DFT results

## Rh3MgTl2F12 [R-3m]
r2SCAN meta-GGA results
heat of formation: -2.1 eV/atom